{"formula": "LaGaOS2", "sg": "Pbcm", "xc": "r²SCAN+rVV10", "average volume per atom [Å³/atom]": 18.3}
{"formula": "tetragonal Pa2SnSb3", "sg": "P-4m2, no. 115", "xc": "r2SCAN", "average volume per atom [Å³/atom]": 27.3}